Computed values

## wurtzite Al0.75Sc0.25N with La on 8.33% of the cation sites, (0001) film at 0% biaxial strain, one quasi-random Al32Sc12La4N48 cell, uniform polarization reversal through the layered hexagonal structure
DFT-PBEsol results
remark: the same calculation in r2SCAN+rVV10 missed its lab check; real films switch at far lower fields
homogeneous-switching coercive field from the path's steepest slope, forward: 25.5 MV/cm
intrinsic switching field from the maximum slope of the energy path, backward: 24.7 MV/cm

## polar orthorhombic (Pca21) HfO2 with Y on 3.12% of the cation sites, Gd on 3.12% of the cation sites and compensating vacancies on 1.56% of the O sites, stress-free, one quasi-random Hf30YGdO63 cell, uniform polarization reversal through the tetragonal structure
r2SCAN+rVV10 results
remark: this method missed its lab check; the tetragonal structure is distorted; real films switch at far lower fields
homogeneous-switching coercive field from the path's steepest slope, forward: 16.4 MV/cm
intrinsic switching field from the maximum slope of the energy path, backward: 12.3 MV/cm

## Gd-doped polar orthorhombic Hf0.5Zr0.5O2 (Pca2₁) with Gd on 6.25% of cation sites and charge-compensating vacancies on 1.56% of O sites, (001) film at -1% biaxial strain, one quasi-random Hf15Zr15Gd2O63 cell, uniform polarization reversal with oxygen crossing the cation planes, through Pbcm
r2SCAN+rVV10 results
remark: this method missed its lab check; real films switch at far lower fields
homogeneous-switching coercive field from the path's steepest slope, forward: 17.5 MV/cm
intrinsic switching field from the maximum slope of the energy path, backward: 16.4 MV/cm

## Sc-doped wurtzite GaN with Sc on 33.3% of cation sites, filling adjacent (0001) planes one after another, stress-free, Ga32Sc16N48 cell, uniform polarization reversal through the layered hexagonal structure
r2SCAN+rVV10 results
remark: this method missed its lab check; real films switch at far lower fields
homogeneous-switching coercive field from the path's steepest slope, forward: 27.6 MV/cm
intrinsic switching field from the maximum slope of the energy path, backward: 25.8 MV/cm

## wurtzite-type ZnO with beryllium substituted on 8.33% of the cation sites, stress-free, one quasi-random Zn44Be4O48 cell, uniform polarization reversal through the layered hexagonal structure
DFT-r2SCAN results
remark: the same calculation in r2SCAN+rVV10 missed its lab check; real films switch at far lower fields
homogeneous-switching coercive field from the path's steepest slope, forward: 22.2 MV/cm
intrinsic switching field from the maximum slope of the energy path, backward: 22.0 MV/cm

## polar orthorhombic ZrO2 (Pca2₁) with N on 3.12% of anion sites, charge-compensated by vacancies on 1.56% of O sites, stress-free, Zr32O61N2 cell, uniform polarization reversal through the tetragonal structure
DFT-PBEsol results
remark: the same calculation in r2SCAN+rVV10 missed its lab check; real films switch at far lower fields
homogeneous-switching coercive field from the path's steepest slope, forward: 9.2 MV/cm
intrinsic switching field from the maximum slope of the energy path, backward: 6.6 MV/cm

## ZrO2 in the polar orthorhombic Pca2_1 phase, (111) film at -3% biaxial strain, uniform polarization reversal with the polar and spacer layers swapping roles
DFT-PBEsol results
remark: the same calculation in r2SCAN+rVV10 missed its lab check; real films switch at far lower fields
homogeneous-switching coercive field from the path's steepest slope, forward: 9.5 MV/cm
intrinsic switching field from the maximum slope of the energy path, backward: 9.5 MV/cm

## polar Pca2₁ HfO2 with cation-site fractions of 6.25% La and 3.12% W, stress-free, one quasi-random Hf29La2WO64 cell, uniform polarization reversal through the tetragonal structure
DFT (LDA) results
remark: the same calculation in r2SCAN+rVV10 missed its lab check; real films switch at far lower fields
homogeneous-switching coercive field from the path's steepest slope, forward: 13.0 MV/cm
intrinsic switching field from the maximum slope of the energy path, backward: 15.0 MV/cm